Calculated properties

Within PET-OMAD-S (machine-learned potential), the Mg4Rh2Ag3 (10-10) surface (space group P-3m1, no. 164) (7.7 Å thick) is found to have a surface energy σ of 1.47 J m-2.
the TiAg2 (10-11) surface (space group P6/mmm, no. 191) (8.9 Å thick) was studied in PBEsol, where its density of states within about 0.2 eV of the Fermi energy equals 1.078 states/eV per atom.
Within BEEF-vdW, neutral indium on the antimony site (4-fold site) in Ca2Pd4InSb3 (space group P-4m2, no. 115) (supercell of 30 atoms) is found to have a density of states within about 0.4 eV of the Fermi energy of 0.493 states/eV per atom.
the SrCo2Ga2 (100) surface (space group I4/mmm, no. 139) (4.1 Å thick) was studied in r2SCAN, where its surface energy σ equals 1.00 J m-2.
Substitutional rhodium on the zirconium site (8-fold site) in Zr3GeO8 (space group I-42m, no. 121) (on 1 of 6 sublattice sites) was studied in vdW-DF-cx (remark: doubtful: it includes the strain energy of another functional's geometry), where its substitution energy E_sub equals 11.33 eV.
Substitutional nitrogen on the oxygen site (site 2 of 2) in Gd3YO6 (space group R-3, no. 148) (8.33% N-doped) was studied in r2SCAN, where its net magnetic moment of the simulation cell (spin only) equals 43 μB and its maximum spin magnetic moment on a single atom equals 6.932 μB.
Within r2SCAN, SnSi3Se8 (space group C2, no. 5) (remark: doubtful) is found to have an electron effective mass m* of 0.43 mₑ.
Within HSE06, the Ga5N2P2Sb (11-20) surface (space group R3m, no. 160) (7.3 Å thick) (remark: doubtful: this k-mesh is coarse for a metal) is found to have an electron affinity χ of 4.13 eV.
VSe2 (space group P-6m2, no. 187) was studied in LDA, where its density of states within about 0.4 eV of the Fermi energy equals 0.684 states/eV per atom, its spin polarisation in the vicinity of the Fermi level equals -8.93 % and its maximum spin magnetic moment on a single atom equals 0.642 μB.
RuIr2Co9 (space group P-6m2, no. 187) was studied in PBEsol, where its ΔHf equals 0.09 eV per atom.
Within r2SCAN, a neutral carbon interstitial in ScZr4In5 (space group P4/mmm, no. 123) (supercell size: 40 atoms, reference: pure elements) (remark: doubtful) is found to have an E_form of 0.14 eV.
Within PBEsol+SOC, BaGd2PdO5 (space group P4/mbm, no. 127) (remark: doubtful) is found to have a maximum spin magnetic moment on a single atom of 6.726 μB and a maximum absolute m_orb over all atomic sites of 0.018 μB.
The (10-10) surface of Hf2GaN (space group P63/mmc) (5.5 Å film) was studied in HSE12, where its computed band gap equals 0.00 eV.
Within HSE06, substitutional antimony on the cadmium site in Cd2HgZnSe4 (space group Amm2, no. 38) (on 1 of 8 sublattice sites) (remark: doubtful: it includes the strain energy of another functional's geometry) is found to have a substitution energy E_sub of 2.87 eV.
Within PET-MAD-S 1.6 (machine-learned potential), the (100) surface of CsAuH3 (space group I4/mmm) (6.2 Å film) is found to have a surface energy σ of 0.19 J m-2.
Within PET-OMat-S (machine-learned potential), the ScZrSnC (10-10) surface (space group P63mc, no. 186) (11.6 Å thick) is found to have a surface energy σ of 1.68 J m-2.
Substitutional strontium on the lanthanum site (14-fold site) in LaRhSn2 (space group C2/m, no. 12) (on 1 of 8 sublattice sites) was studied in r2SCAN, where its a equals 17.86 Å, its cell length b equals 9.704 Å, its lattice constant c equals 4.710 Å, its average bond length at the dopant site (14 nearest neighbors) equals 3.619 Å and its relative change in volume per atom equals 0.516 %.
Li substituting for In in corundum-type In2O3 (space group R-3c) (6.25% Li) was studied in PBEsol, where its computed maximum bandgap in the neighbourhood of the Fermi energy equals 1.300 eV and its computed energy of the lowest unoccupied state relative to the highest occupied state equals 0.000 eV. As measured, undoped In2O3 (corundum (α), R-3c) has an optical gap of 3.7 eV.
In2Al4P3As3 (space group P3m1) was studied in optB86b-vdW, where its computed maximum bandgap in the neighbourhood of the Fermi energy equals 0.968 eV and its computed energy of the lowest unoccupied state relative to the highest occupied state equals 0.968 eV.
Substitutional bromine on the germanium site in pyrite-type GeN2 (on 1 of 8 sublattice sites) was studied in Hartree-Fock (remark: doubtful), where its computed maximum bandgap in the neighbourhood of the Fermi energy equals 6.112 eV and its computed energy of the lowest unoccupied state relative to the highest occupied state equals 6.112 eV.
LaPd3S4 (space group Pm-3n, no. 223) was studied in r2SCAN, where its a equals 6.764 Å. Measurements on it find a = 6.74 Å (NaPt3O4 type, powder diffraction).
TiTaMo2 (space group P4mm, no. 99) was studied in r2SCAN, where its density of states within about 0.4 eV of the Fermi energy equals 0.973 states/eV per atom.
Within GAM, the alpha-PbO2 (010) surface (space group Pbcn, no. 60) (11.9 Å thick) (remark: doubtful: it includes the strain energy of another functional's geometry) is found to have a surface energy σ of 0.77 J m-2.
TaCrMo4C4 (space group P2/m, no. 10) was studied in r2SCAN, where its ΔHf equals -0.17 eV per atom.
TiNiAl2 (space group P3m1, no. 156) was studied in r2SCAN, where its a equals 2.799 Å and its lattice constant c equals 8.488 Å.
RhNi3Ag2 (space group P1) was studied in PBEsol+DMFT (remark: doubtful: the cells may differ in a second way, such as a distortion that only some of them made, so their differences needn't come from the stated change), where its quasi-particle mass in units of the bare band mass equals 2.135.
Within HSE06, the (001) surface of Nb2Ru (space group I4/mmm) (4.8 Å film) is found to have a computed band gap of 0.00 eV.
Substitutional hafnium on the tantalum site in wolframite-type ScTaO4 (on 1 of 4 sublattice sites) was studied in PBEsol, where its net magnetic moment of the simulation cell (spin only) equals 0.996 μB and its maximum spin magnetic moment on a single atom equals 0.120 μB.
Within r2SCAN, the CoPd2 (001) surface (space group I4/mmm, no. 139) (5.5 Å thick) is found to have a magnetic moment of 0.94 μ_B/atom.
Within HSE06, Ca2MgAu4Ga3 (space group P-4m2, no. 115) is found to have a density of states within about 0.4 eV of the Fermi energy of 0.372 states/eV per atom.
the Ti2Cr2CN3 (11-20) surface (space group R-3m, no. 166) (7.4 Å thick) was studied in HSE06, where its magnetic moment equals 0.58 μ_B/atom.
Cd2Sn2PSb3 (space group C2, no. 5) was studied in r2SCAN, where its isotropic shear modulus μ (Hill approximation) equals 21.95 GPa, its Young's modulus (Voigt–Reuss–Hill average) equals 56.94 GPa, its ν (Hill average) equals 0.297, its speed of sound (longitudinal, polycrystalline) equals 3.714 km/s, its transverse elastic wave velocity in the polycrystal equals 1.997 km/s and its Debye temperature derived from elastic moduli equals 208.3 K.